{"compound": "O vacancy near the interface of monoclinic HfO2(001) on amorphous SiO2", "system": "1.5 Å into monoclinic HfO2 from interface 1, site bonded to 3 Hf", "method": "r2SCAN", "remark": "one site in one model; a lower state of another sort isn't counted; the same calculation in HSE06 missed its lab check", "effective correlation energy U_eff at charge state +1 [eV]": 0.67}
{"compound": "reaction Al(C2H5)(EtCp)* → Al(EtCp)* + C2H5* on Al-terminated Ni2Al3(10-11)", "method": "harmonic transition-state theory on rev-vdW-DF2", "remark": "this method missed its lab check on barriers; an adsorbate's ring lies on the surface, and has nearly left its metal; the barrier may be too low, as DFT didn't follow the whole path; the barrier may be far too high, as the path may not begin at the reactant's lowest pose", "log10 of the forward rate constant in s⁻¹ at 200 °C": 7.0, "log10 of the forward rate constant in s⁻¹ at 300 °C": 8.1, "log10 of the forward rate constant in s⁻¹ at 400 °C": 8.9}
{"compound": "W(110)-(2×1)-O (θ = 1/2, 3-fold hollow sites)", "system": "Ti atom (in C6H18N3Ti; bonded to 3 N, and to 2 O of the surface) of the adsorbed product of the step Ti(NMe2)4 → Ti(NMe2)3* + NMe2*, coverage = 0.88/nm2", "method": "r2SCAN on r2SCAN+rVV10 geometries", "remark": "the product may have lower forms", "atoms-in-molecules (AIM) charge on Ti in the ground state [e]": 2.04, "net Bader charge of the core-ionized titanium atom, core-hole charge included [e]": 1.68, "change in adsorbate Bader electron population from the ground state to the core-hole state (overestimates electron transfer)": 1.05}
{"compound": "ZrCl4 adsorbed on hydroxylated α-Al2O3(1-102), with 4.1 terminal OH and 4.1 bridging OH per nm²", "system": "adsorbed without dissociation, 0.82/nm²", "method": "HSE06-D3//r2SCAN+rVV10", "remark": "not checked against measurements; a bond of the surface opens", "adsorption energy (negative if bound) [eV]": -3.76}
{"compound": "anti-aligned CaI2 bilayer in the AbC AcB registry", "system": "stacking sequence read from the bottom up, capital letters denote anions", "method": "r2SCAN+rVV10", "spacing of the atomic planes bounding the van der Waals gap [Å]": 3.483, "interlayer shear mode frequency in the rigid-layer approximation [cm-1]": 12.1, "rigid-layer breathing mode frequency [cm-1]": 23.8}
{"compound": "Mo(110)/monoclinic HfO2(010)/Mo(110) with an excess of 5.6 O atoms nm⁻²", "system": "interstitial H (4.1 Å into the monoclinic HfO2(010) from the electrode's outer plane; nearest its centre are H at 0.0 Å, Hf at 2.1 Å and Hf at 2.2 Å) in a stack", "method": "PBEsol on r2SCAN geometries", "remark": "atoms' shifts narrowly missed their lab check; one small model of the interface; includes a wider rearrangement of the stack; atoms move off their sites", "defect-induced Hf 4f core-level binding-energy shift without final-state effects, for an individual atom 2.1 Å from the defect centre [eV]": 0.15, "initial-state contribution to the defect-induced Hf 4f binding-energy shift ΔE_B of an individual atom 2.2 Å from the defect center (algebraically lower of 2 distinct shifts at that distance) [eV]": -0.54, "initial-state Hf 4f core-electron binding energy shift (ΔCEBE) induced by the defect on one atom lying 2.2 Å from its centre, the higher in value of 2 classes at that radius [eV]": 0.08, "defect-induced O 1s core-level binding-energy shift without final-state effects, for an individual atom 2.4 Å from the defect centre [eV]": 0.26, "initial-state contribution to the defect-induced O 1s binding-energy shift ΔE_B of an individual atom 2.5 Å from the defect center (algebraically lower of 2 distinct shifts at that distance) [eV]": -0.35, "initial-state O 1s core-electron binding energy shift (ΔCEBE) induced by the defect on one atom lying 2.5 Å from its centre, the higher in value of 2 classes at that radius [eV]": 0.01}
{"compound": "zinc-blende ZnTe", "system": "Cu_Zn, charge-state-specific ground-state geometry", "method": "DD-r2SCAN", "remark": "not checked against measurements", "lowest eigenvalue of the elastic dipole tensor in charge state 0 (positive for lattice expansion) [eV]": -4.3, "intermediate eigenvalue of the elastic dipole tensor in charge state 0 (positive for lattice expansion) [eV]": -1.0, "highest principal component of the elastic dipole tensor, P_max (charge state 0, positive for expansion of the host) [eV]": -1.0}
{"compound": "NbC", "space_group": "Fm-3m", "system": "Li migration by the vacancy mechanism, on Nb's site, paired with a vacancy of Nb, rich limits set by the pure elements or spontaneous vacancies, ignoring other compounds", "method": "r2SCAN", "remark": "this method missed its lab check; may not be converged with the cell's size; diffusion in real samples may be far faster", "Nb-rich activation energy for diffusion via equilibrium vacancies [eV]": 7.60, "C-rich activation energy for diffusion via equilibrium vacancies [eV]": 7.54}
{"compound": "Ru_n cluster (n = 2) on silylated α-cristobalite SiO2(101) (OSiMe3 coverage 2.4 nm⁻², OH coverage 2.4 nm⁻²)", "system": "energetically preferred 3D or upright adsorption geometry", "method": "r2SCAN+rVV10", "remark": "may include a change of the surface itself; an atom lies within the surface", "minimum Ru–Ru distance within the cluster [Å]": 2.14, "nearest-neighbor distance to a surface O atom [Å]": 2.35, "Bader charge transfer from the cluster to the support (positive when the cluster loses electrons) [e]": 0.14, "Hirshfeld-partitioned net spin moment on the supported cluster [μB]": 3.9, "adhesion energy relative to the free cluster frozen in its supported geometry (positive = bound) [eV]": 1.11}
{"compound": "Si(111) with an overlayer of SiO2 (model 2)", "system": "O dangling bond (backed by one Si) (charge 0; spin moment 1 μB; 0.7 Å into the amorphous SiO2 from the interface; nearest its centre are O at 0.0 Å, Si at 1.6 Å and O at 3.1 Å) in a stack", "method": "PBEsol on HSE06 geometries", "remark": "atoms' shifts narrowly missed their lab check; one small model of the interface; not converged with the cell's size", "defect-induced O 1s core-level binding-energy shift without final-state effects, for an individual atom 0.0 Å from the defect centre [eV]": -1.86, "defect-induced Si 2p core-level binding-energy shift without final-state effects, for an individual atom 1.6 Å from the defect centre [eV]": -0.75, "defect-induced O 1s core-level binding-energy shift without final-state effects, for an individual atom 3.1 Å from the defect centre [eV]": -0.63, "defect-induced Si 2p core-level binding-energy shift without final-state effects, for an individual atom 3.1 Å from the defect centre [eV]": 0.08, "defect-induced O 1s core-level binding-energy shift without final-state effects, for an individual atom 3.3 Å from the defect centre [eV]": -0.07, "defect-induced ΔE_B(Si 2p) (initial state, averaged over 2 atoms 3.4 Å from the defect center) [eV]": -0.03}
{"compound": "cubic AlIr", "space_group": "Pm-3m", "system": "Sc_Al", "method": "RPBE on r2SCAN geometries", "remark": "not checked against measurements", "Sc impurity formation energy, referenced to bulk Sc and bulk Al [eV]": -0.17}
{"compound": "amorphous Ga-Zn oxide (Ga:Zn = 5:1)", "system": "O atom (bonded to 4 Ga; 3.54 Å from the defect) at an O vacancy holding one H (charge -1; as H on metal; the missing O was bonded to 2 Ga and 1 Zn; nearest metals Ga at 1.4 Å, Ga at 1.8 Å, Zn at 2.8 Å, Ga at 3.2 Å and Ga at 3.3 Å)", "method": "r2SCAN", "remark": "not checked against measurements; a learned potential made the glass; metals trap two of the electrons; without the cell's charged background, about 0.2 eV higher per unit of positive charge; with the core hole its sign may differ", "O 1s binding energy shift in the initial-state approximation, relative to the O mean in the pristine film [eV]": 0.23, "O 1s binding energy shift without final-state effects, relative to the same atom in the absence of the defect [eV]": 0.02}
{"compound": "cubic In2O3", "system": "O_i-Mo_In, charge 0, C1 symmetry, local vibrational mode: the highest of 6", "method": "r2SCAN", "angular deviation from ⟨110⟩ of the motion of the oxygen atom in the defect [deg]": 17}
{"compound": "zinc-blende AlSb", "system": "Cu_i, defect charge +1, carrier-phonon scattering not included", "method": "r2SCAN + T-matrix and Boltzmann transport", "remark": "this method missed its lab check on dopants that give free carriers; the defect's scattering is probably a little low", "lattice thermal conductivity κ_L (300 K, 1e17 defects/cm³) [W/(m·K)]": 62.7, "phonon thermal conductivity at 300 K and a defect density of 1 × 10¹⁸ cm⁻³ [W/(m·K)]": 61.6, "lattice thermal conductivity (LTC) with 1 × 10^19 defects/cm^3 at T = 300 K [W/(m·K)]": 53.8, "lattice contribution to the thermal conductivity at 300 K with 1 × 10²⁰ defects per cm³ [W/(m·K)]": 30.4, "lattice thermal conductivity (LTC) with 1 × 10^21 defects/cm^3 at T = 300 K [W/(m·K)]": 11.9}
{"compound": "CH3NC(CH3)NCH* → CH3NC(CH3)NC* + H* on Co(0001)", "method": "rev-vdW-DF2", "remark": "this method missed its lab check", "E_a from the adsorbed reactant [eV]": 1.00}
{"compound": "a-HfO2 (6.7 OH/nm²)", "system": "F atom (in CHF2; bonded to C) of reacted CF2 (turned into CHF2 (with H from the slab, on Hf and O)), coverage = 0.84/nm2", "method": "HSE06 ΔSCF on r2SCAN+rVV10 geometries", "remark": "its lab check passed, but had no case like this; one small patch, and a learned potential made the glass; other products may be lower", "F 1s binding energy (referenced to the vacuum level of the adsorbate-free surface, calibrated to one measured line) [eV]": 691.47}